1. TaN (No. 225), isolated [111] nanowire with a diameter of 0.65 nm, made, 24 atoms/cell, cell formula Ta12N12, 300 K, I ∥ wire axis: r2SCAN meta-GGA (remark: not checked against measurements; partly reconstructed from the ideal cut; magnetic here, unlike the bulk, perhaps spuriously; functionals differ widely on its moments; another spin state competes) ballistic conductance at E − EF = -0.2 eV 0.489 G₀, ballistic conductance at E − EF = -0.1 eV 0.0967 G₀, ballistic conductance at E − EF = +0.1 eV 0.184 G₀, ballistic conductance at E − EF = +0.2 eV 0.725 G₀
2. reaction Ir(MeCp)(cod)* → Ir(MeCp)* + cod* on Ir(211) precovered with 5.5 H per nm², 1.82 nm² cell, cod: 1,5-cyclooctadiene: optB88-vdW//rev-vdW-DF2 (remark: the same calculation in rev-vdW-DF2 missed its lab check on clean surfaces' barriers; the barrier may be far too high, as the path may not begin at the reactant's lowest pose; a lower path may have been missed; any barrier to entering the layer is left out) transition-state level on the energy profile, with the gas-phase reactant as zero -2.05 eV
3. clean W(100) surface after uptake of 2.5 F atoms/nm², 0.80 nm² surface cell: r²SCAN+rVV10 (remark: r2SCAN+rVV10's magnetism here may be an artefact) mean Bader charge of added F bonded to 1 W -0.68 e, average F–W distance for added F with 1 bonded W neighbours 1.884 Å
4. gas-phase dissociative ionization e⁻ + BMe3(OMe2) → BMe2(OMe2) + CH3⁺ + 2 e⁻: B2GP-PLYP-D3(BJ)//ωB97X-D3(BJ) (remark: not checked against measurements) 0 K thermochemical threshold energy 13.91 eV
5. fluorinated monoclinic ZrO2(-111), with 18.0 F per nm², ligand transfer F* + In(CH3)3 → CH3* + InF(CH3)2, which hands CH3 to a top Zr atom (originally bonded to 5 F and 3 O), 1.33 nm² cell: RPBE//r²SCAN+rVV10 (remark: not checked against measurements; the starting site has a lower form; the surface is metastable, as it has a lower form) most strongly bound state energy found, relative to the isolated reactants 0.10 eV, reaction energy from the most strongly bound state found to the separated products 0.99 eV
6. layered hexagonal ZnS doped with 33.3 cat% Mg, held flat, stress-free, Zn32Mg16S48 SQS supercell, one configuration: r²SCAN+rVV10 cell volume divided by the number of cation sites 39.75 Å^3, c/a axial ratio 1.375
7. the reaction SiH3Cl* → SiH2Cl* + H* on Si-terminated tetragonal MoSi2(112) precovered with 5.6 I per nm², 1.24 nm² cell: rev-vdW-DF2 (remark: not checked against measurements; the surface itself rearranges; the layer rearranges into a higher form than its reference, and a lower one may exist; an adsorbed state may be short-lived; the search may have missed a lower arrangement of the layer) ΔE_rxn (species adsorbed separately) 0.06 eV
8. the aqueous cleavage of the Zr-O bond of Zr(OSiH3)2(OH)-OSiH3 (a cluster model of a silicate of Zr) by H3PO4, 3 further explicit waters, etchant at 1 mol/L, a path on which the metal first binds the new group: LC-ωPBE-D3(BJ)/SMD//B3LYP-D4 (remark: this method missed its lab check; includes the metal's uptake of water; the metal may hold too few waters; forms with a further bridge, which can be much lower, were left out) G_rel of the reactant complex (RC) at 25 °C, with the infinitely separated reactants set to zero -48.7 kJ/mol, G(TS1) − G(separated reactants) for Zr–O formation at 25 °C -12.7 kJ/mol, Gibbs free energy of the first intermediate (bond intact, new non-water ligand on the metal) relative to the separated reactants at 25 °C -72.5 kJ/mol, second-intermediate free energy referenced to the free reactants (bond not yet broken, entering group other than water bonded to the metal, 25 °C) -47.3 kJ/mol, G(TS3, Zr-O breaking) − ΣG(isolated reactants) at 25 °C -18.8 kJ/mol, ΔG of the product complex vs. separated reactants (25 °C) -43.4 kJ/mol
9. Si-site S complexed with H in the vicinity of the Si(001)–SiO2 interface, 4.0 Å from interface 1 on the Si side: HISS (remark: one site in one model; one charge is only metastable; the same calculation in HSE06 missed its lab check) trap energy ET − EV for the 0/-1 transition, referenced to the Si valence band 1.51 eV
10. H-Si(110) surface with each top Si atom singly terminated, etch step (*Si)(*SiH)2Si• + Br2(g) → (*Si)(*SiH)2SiBr + Br(g) (the dangling bond taking Br from Br2), 1.25 nm² surface cell: rev-vdW-DF2//r²SCAN+rVV10 (remark: r2SCAN+rVV10 missed its lab check on barriers; no saddle was found; semilocal DFT tends to lower or remove radicals' barriers) overall reaction barrier, taken as the greatest climb from any state to a later one on the energy profile including desorption 0.62 eV
11. Ru45Mo30N25 (amorphous), melt-quenched, static structure: r²SCAN + Kubo-Greenwood on PBEsol geometries (remark: this method missed its lab check on glasses; a learned potential made the glass) resistivity at 0 K 148 μΩ·cm
12. Ag_4 cluster on monolayer MoSe2, not reacted with the substrate: rev-vdW-DF2 (remark: the same calculation in r2SCAN+rVV10 missed its lab check) energy of the heaped or upright form relative to the flat-lying form -0.13 eV